First-principles data

Crystal & System & Method & Remark & Result \\
\hline
Si(110), with one F on each top Si atom & etch step (*Si)(*SiF)2SiF + F2(g) → (*Si)(*SiF)SiF2 + *SiF2 (F2 breaking the Si-Si chain bond), 1.25 nm² cell & rev-vdW-DF2//r²SCAN+rVV10 & not checked against measurements & adsorption energy before reaction (negative if bound) -0.10 eV \\
low-cristobalite SiO₂(101) carrying 4.9 single (Q³) SiOH groups per 100 Å² & reaction O-AlCl2* + N2H4 → O-AlCl(NHNH2)* + HCl (co-reactant's ligand exchange; following O-H* + AlCl3 → O-AlCl2* + HCl; the grafted Al is bonded to one O and one OH of the surface), periodic cell with a 1.63 nm² cross section & HSE06-D3(BJ)//r²SCAN+rVV10 with a ωB97M-V cluster correction & not checked against measurements; includes a rearrangement of the surface & adsorption energy before reaction (negative if bound) -1.20 eV \\
hydroxylated bixbyite In2O3(111), with 3.4 bridging OH per nm² & reaction O-ZnMe* + H2O → O-Zn(OH)* + CH4 (co-reactant's ligand exchange; following O-H* + ZnMe2 → O-ZnMe* + CH4; the grafted Zn is bonded to one O and one OH of the surface), 1.78 nm² cell & r²SCAN+rVV10 & not checked against measurements & adsorption energy before reaction (negative if bound) -1.12 eV; reaction energy (from the separated reactants to the separated products) -0.48 eV; reaction energy (from the separated reactants to the separated products, at the best site found) -0.68 eV; reaction energy (from the separated reactants to the adsorbed products, before desorption) -0.81 eV; desorption energy of the gaseous product 0.33 eV \\
clean Ge(111)-(2×2) with adatoms & reaction AsH2C(CH3)3(g) → AsHC(CH3)3* + H* (dissociative adsorption; AsHC(CH3)3 goes to the Ge rest atom and H to the Ge adatom) at an adatom and the nearest rest atom (bare Ge and bare Ge), 1.66 nm² slab cell & rev-vdW-DF2//r²SCAN+rVV10 & not checked against measurements & adsorption energy before reaction (negative if bound) -0.34 eV; reaction energy (from the separated reactants to the product) -0.90 eV \\
clean GaAs (110) & reaction H2Se(g) → SeH* + H* (dissociative adsorption; SeH goes to the Ga atom and H to the As atom) at two bonded surface atoms (bare Ga and bare As), 1.35 nm² slab cell & RPBE//r²SCAN+rVV10 & not checked against measurements & adsorption energy before reaction (negative if bound) -0.24 eV; reaction energy (from the separated reactants to the product) -0.47 eV \\
a-Ta₂O₅ with 4.7 OH/nm² & reaction O-Ti(NMe2)3* + H2O → O-Ti(NMe2)2(OH)* + HNMe2 (co-reactant's ligand exchange; following O-H* + Ti(NMe2)4 → O-Ti(NMe2)3* + HNMe2; the grafted Ti is bonded to two O and one OH of the surface), 1.27 nm² slab cell & HSE06-D3(BJ)//r²SCAN+rVV10 & not checked against measurements; one patch of a glass that a learned potential made & adsorption energy before reaction (negative if bound) -0.84 eV; reaction energy (from the separated reactants to the separated products, at the best site found) -1.26 eV \\
5-coordinate surface site on α-AlF₃(011̄2) & ligand transfer F* + Hacac → acac* + HF, which hands acac to a top Al atom (originally bonded to 5 F), lateral cell area of 1.92 nm² & RPBE//r²SCAN+rVV10 & not checked against measurements & adsorption energy before reaction (negative if bound) -0.99 eV; reaction energy (from the separated reactants to the separated products) -0.22 eV \\
clean InAs(001) beta2(2x4) & reaction H2O(g) → OH* + H* (dissociative adsorption) at the two atoms of one dimer (bare As and bare As), upper dimer, 2.96 nm² supercell & r²SCAN+rVV10 & not checked against measurements; the adsorbed state is at another site & adsorption energy before reaction (negative if bound) -0.83 eV \\
amorphous-phase HfO₂, θ(F) = 6.7 nm⁻² & ligand transfer F* + BBr3 → Br* + BFBr2, which hands Br to a top Hf atom (originally bonded to 5 F and 1 O), lateral cell area of 1.19 nm² & ωB97M-V//r²SCAN+rVV10 & not checked against measurements; one patch of a glass that a learned potential made; the surface is metastable, as it has a lower form & adsorption energy before reaction (negative if bound) -1.47 eV; reaction energy (from the separated reactants to the separated products) -0.48 eV; reaction energy (from the separated reactants to the adsorbed products, before desorption) -0.71 eV; desorption energy of the gaseous product 0.22 eV \\
bare Pt(111) facet & reaction MoF6 → MoF5* + F* (dissociative adsorption), 1.07 nm² slab cell & RPBE//r²SCAN+rVV10 & not checked against measurements; a structure isn't fully relaxed; its electronic state is in doubt & adsorption energy before reaction (negative if bound) 0.34 eV \\
H-terminated Si₀.₅Ge₀.₅(100)-(2×1) with one H per dimer atom & etch step (*Ge)(*Si)GeF2 + HF(g) → (*Ge)GeF3 + *SiH (HF breaking the Ge-Si back bond; once the site has reacted with 1 HF), Ge centre, initial d(Ge–F) = 1.75, 1.77 Å, d(Ge–Si) = 2.39 Å, d(Ge–Ge) = 2.43 Å, breaking the bond initially 2.39 Å long, 1.22 nm² cell & HSE06-D3(BJ)//r²SCAN+rVV10 with a ωB97M-V cluster correction & not checked against measurements; one random arrangement of the alloy & adsorption energy before reaction (negative if bound) -0.39 eV; reaction energy (from the separated reactants to the product) -0.28 eV \\
AlN(101̄0) with every surface Al capped by one OH and every surface N by one H & reaction O-H* + TiCl4 → O-TiCl3* + HCl (first ligand exchange), periodic cell with a 0.93 nm² cross section & rev-vdW-DF2//r²SCAN+rVV10 & not checked against measurements & adsorption energy before reaction (negative if bound) -1.44 eV; reaction energy (from the separated reactants to the separated products, at the best site found) -0.71 eV \\
a-Al₂O₃ with 7.2 OH/nm² & reaction O-H* + TiCl4 → O-TiCl3* + HCl (first ligand exchange), 1.11 nm² slab cell & HSE06-D3(BJ)//r²SCAN+rVV10 & not checked against measurements; one patch of a glass that a learned potential made & adsorption energy before reaction (negative if bound) -1.75 eV \\
fluorinated m-ZrO₂(1̄11) with 18.0 F/nm² & ligand transfer F* + AlCl(CH3)2 → CH3* + AlFCl(CH3), which hands CH3 to a top Zr atom (originally bonded to 5 F and 3 O; already with 1 CH3 in place of as many F), lateral cell area of 1.33 nm² & rev-vdW-DF2//r²SCAN+rVV10 & not checked against measurements; the starting surface has a lower form; the surface is metastable, as it has a lower form & adsorption energy before reaction (negative if bound) -1.25 eV; reaction energy (from the separated reactants to the separated products) 0.69 eV \\
clean AlAs(110) & reaction AsH2C(CH3)3(g) → AsH2* + C(CH3)3* (dissociative adsorption; AsH2 goes to the As atom and C(CH3)3 to the Al atom) at two bonded surface atoms (bare Al and bare As), 1.36 nm² cell & RPBE//r²SCAN+rVV10 & not checked against measurements & adsorption energy before reaction (negative if bound) -0.31 eV; reaction energy (from the separated reactants to the product) 0.24 eV \\
θ-TaN(0001) with 1 ML NH on the bulk-continuation N sites & reaction N-Ta(NMe2)4* + H → N-Ta(NMe2)3(NMeCH2)* + H2 (hydrogen abstraction by a radical; following N-H* + Ta(NMe2)5 → N-Ta(NMe2)4* + HNMe2; the grafted Ta is bonded to one N of the surface), 0.89 nm² slab cell & rev-vdW-DF2//r²SCAN+rVV10 & not checked against measurements; its electronic state is in doubt & adsorption energy before reaction (negative if bound) -0.19 eV; reaction energy (from the separated reactants to the separated products) -1.07 eV; reaction energy (from the separated reactants to the adsorbed products, before desorption) -1.14 eV; desorption energy of the gaseous product 0.07 eV \\